[r2SCAN on HSE06 geometries] Si-I, Fe_{Si}, q = +1, S = 3/2, approximate Cs symmetry (remark: not fully relaxed; another electronic state than HSE06's; may be spin-contaminated; sensitive to the k-mesh): N↑ − N↓ summed over all Fe atoms = 3.17 electrons, N↑ − N↓ summed over all Si atoms = -0.17 electrons